Calculated properties

the aqueous cleavage of the Si-N bond of Si(NHSiH3)(NH2)2-NH2 (a cluster model of silicon nitride) by two HF, 3 further explicit waters, etchant at 1 mol/L, its parts already together, associative path; ωB97M-V/SMD//B3LYP-D4 (remark: this method missed its lab check; ωB97M-V's Si-N barriers are far below those from measured etch rates); gas-phase electronic part of the Gibbs energy barrier at 25 °C 44.1 kJ/mol; continuum solvation part of the Gibbs energy barrier at 25 °C -5.9 kJ/mol; zero-point part of the Gibbs energy barrier at 25 °C 2.0 kJ/mol; thermal enthalpy part of the Gibbs energy barrier at 25 °C -2.4 kJ/mol; entropic (-TΔS) part of the Gibbs energy barrier at 25 °C 4.8 kJ/mol
Ti–O bond-breaking reaction between HF2⁻ and Ti(OSiH3)2(OH)-OSiH3 (titanium silicate in the cluster approximation) under aqueous conditions, extra explicit waters: 3, etchant: 1 M, path: new group binds to the metal first; ωB97M-V/SMD//B3LYP-D4 (remark: this method missed its lab check; rough, as its top isn't a saddle; the metal has fewer neighbors than in many solids, so may react far more easily than its film; the metal may hold too few waters; ωB97M-V's barriers on metals are below measured ones; forms with a further bridge, which can be much lower, were left out); gas-phase electronic part of the Gibbs energy barrier at 25 °C 60.6 kJ/mol; continuum solvation part of the Gibbs energy barrier at 25 °C -11.9 kJ/mol; zero-point part of the Gibbs energy barrier at 25 °C -4.2 kJ/mol; thermal enthalpy part of the Gibbs energy barrier at 25 °C -1.8 kJ/mol; entropic (-TΔS) part of the Gibbs energy barrier at 25 °C 2.7 kJ/mol